First-principles data

Calculations on the bcc Mo(110) / about 7 Å of melt-quenched MoO2 / fcc Cu(111) junction (the lowest in energy of 3 small samples, listed from the bottom up, matched at 11:14 surface cells, strained by up to 1.7%, each crystal's close-packed rows turned from the last one's by 4°) with PBEsol + Landauer transport (remark: the same calculation in r2SCAN missed its lab check on sharp joins of pure metals; a learned potential made the glass; the film has reacted with the leads) yield a RA of 4.99 fΩ m², a mean electron reflection probability for incidence from the lower Mo of 85.7 %, a ⟨R⟩ for electrons impinging from the top Cu lead of 84.7 % and an area-normalised Landauer conductance, G/A of 0.1707 ×10¹⁵ S/m². Calculations on the Σ33 (554)[1-10] symmetric tilt grain boundary in bcc Nb with r2SCAN + Landauer transport (remark: this method missed its lab check; may not be converged) yield a RA of 0.533 fΩ m², an average electron reflection coefficient of 50.0 % and an area-normalised Landauer conductance, G/A of 0.9376 ×10¹⁵ S/m². Calculations on the asymmetric 75° grain boundary (1 -4 2)/(-1 0 6) in L10 TiAl with r2SCAN + Landauer transport (remark: this method missed its lab check on pure metals' clean boundaries; a form of nearly equal energy has another resistance; without spin, though a magnetic state lies lower; its magnetic state is unsure) yield a RA of 2.31 fΩ m², a mean reflection coefficient for electrons arriving from the (1 -4 2) grain of 67.4 %, a mean reflection coefficient for electrons arriving from the (-1 0 6) grain of 61.8 % and an area-normalised Landauer conductance, G/A of 0.2794 ×10¹⁵ S/m². With LAK + Landauer transport, we obtain for the antiphase boundary on (1 1 0) with displacement vector 1/2[1 -1 0] in L12 Al3Li (remark: the same calculation in r2SCAN missed its lab check on pure metals' clean boundaries) a RA of 0.194 fΩ m², an average electron reflection coefficient of 14.9 % and an area-normalised Landauer conductance, G/A of 0.7700 ×10¹⁵ S/m². With PBEsol + Landauer transport, we obtain for the Ir/Ir via interface, fcc (111) on both sides, with 3.5 O atoms/nm² at the interface (listed from the bottom up, close-packed rows parallel, the two leads aligned) (remark: the same calculation in r2SCAN missed its lab check on sharp joins of pure metals; an idealized interface) a RA of 0.266 fΩ m², an average electron reflection coefficient of 33.5 % and an area-normalised Landauer conductance, G/A of 1.260 ×10¹⁵ S/m². Calculations on the CsCl-type IrAl(110) / C11b WSi2(110) junction (listed from the bottom up, matched at 11:8 surface cells, strained by up to 1.9%, each crystal's close-packed rows turned from the last one's by 13°) with r2SCAN + Landauer transport (remark: this method missed its lab check on sharp joins of pure metals; an idealized interface; sensitive to the cell, as the crystal has few channels) yield a RA of 21.8 fΩ m², an average reflected fraction of electrons incident from the lower IrAl crystal of 88.5 %, a mean backscattering probability for electrons from the upper WSi<sub>2</sub> of 71.6 % and an area-normalised Landauer conductance, G/A of 0.03667 ×10¹⁵ S/m². With PBEsol + Landauer transport, we obtain for the hcp Ru(0001) / about 5 Å of melt-quenched TiN / hcp Ru(0001) junction (the lowest in energy of 3 small samples, listed from the bottom up, close-packed rows parallel) (remark: the same calculation in r2SCAN missed its lab check on sharp joins of pure metals; a learned potential made the glass; the film has reacted with the leads) a RA of 2.09 fΩ m², an average electron reflection coefficient of 77.9 % and an area-normalised Landauer conductance, G/A of 0.3724 ×10¹⁵ S/m². With r2SCAN + Landauer transport, we obtain for the Rh/Rh via interface, fcc (111) on both sides, with 7.1 H atoms/nm² at the interface (listed from the bottom up, close-packed rows parallel, the two leads aligned) (remark: this method missed its lab check on sharp joins of pure metals; an idealized interface; it has moments that may be an artifact) a RA of 0.0522 fΩ m², an average electron reflection coefficient of 10.3 % and an area-normalised Landauer conductance, G/A of 1.982 ×10¹⁵ S/m². Calculations on the Σ17(530) coincidence site lattice boundary between fcc copper grains tilted symmetrically about [001] with r2SCAN + Landauer transport (remark: this method missed its lab check) yield a RA of 0.137 fΩ m², an average electron reflection coefficient of 13.7 % and an area-normalised Landauer conductance, G/A of 1.002 ×10¹⁵ S/m². Calculations on the (22-41)[1-100] STGB in hcp Hf with PBEsol + spin-orbit coupling + Landauer transport (remark: the same calculation in r2SCAN missed its lab check; may depend on the cell's size) yield a RA of 1.18 fΩ m², an average electron reflection coefficient of 37.5 % and an area-normalised Landauer conductance, G/A of 0.3177 ×10¹⁵ S/m². With LAK + Landauer transport, we obtain for the fcc Rh(111) / 7 atomic planes of Ti-terminated rock-salt TiN(111) / fcc Rh(111) junction (listed from the bottom up, matched at 9:7:9 surface cells, strained by up to 1.2%, each crystal's close-packed rows turned from the last one's by 19° then 19°, the two leads twinned) (remark: the same calculation in r2SCAN missed its lab check on sharp joins of pure metals; an idealized interface) a RA of 1.63 fΩ m², an average electron reflection coefficient of 78.5 % and an area-normalised Landauer conductance, G/A of 0.4813 ×10¹⁵ S/m². Calculations on the (1 1 -2 10)[1-100] STGB in hcp Ru with PBEsol + Landauer transport (remark: the same calculation in r2SCAN missed its lab check) yield a RA of 0.750 fΩ m², an average electron reflection coefficient of 56.5 % and an area-normalised Landauer conductance, G/A of 0.7532 ×10¹⁵ S/m². Calculations on the (211) twin boundary in the C54 phase of TiSi<sub>2</sub> (with a the shortest axis and c the longest) with LAK + Landauer transport (remark: the same calculation in r2SCAN missed its lab check on pure metals' clean boundaries) yield a RA of 2.35 fΩ m², an average electron reflection coefficient of 60.7 % and an area-normalised Landauer conductance, G/A of 0.2587 ×10¹⁵ S/m². With LAK + Landauer transport, we obtain for the (21-34) twin boundary in WC-type WC (remark: the same calculation in r2SCAN missed its lab check on pure metals' clean boundaries) a RA of 10.0 fΩ m², an average electron reflection coefficient of 67.6 % and an area-normalised Landauer conductance, G/A of 0.06758 ×10¹⁵ S/m². Calculations on Os<sub>2</sub>Al<sub>3</sub>-structured Ru<sub>2</sub>Al<sub>3</sub>(110) on both sides of 8 F atoms per square nanometre (listed from the bottom up, close-packed rows parallel) with PBEsol + Landauer transport (remark: the same calculation in r2SCAN missed its lab check on sharp joins of pure metals; an idealized interface; a lower structure may exist) yield a RA of 4.42 fΩ m², an average electron reflection coefficient of 69.7 % and an area-normalised Landauer conductance, G/A of 0.1576 ×10¹⁵ S/m². Calculations on the C40 NbSi2(0001) / 4 atomic planes of hcp Ru(0001) / C40 NbSi2(0001) junction (listed from the bottom up, matched at 1:3:1 surface cells, strained by up to 1.6%, close-packed rows parallel) with PBEsol + Landauer transport (remark: the same calculation in r2SCAN missed its lab check on sharp joins of pure metals; an idealized interface) yield a RA of 5.23 fΩ m², an average electron reflection coefficient of 65.2 % and an area-normalised Landauer conductance, G/A of 0.1246 ×10¹⁵ S/m².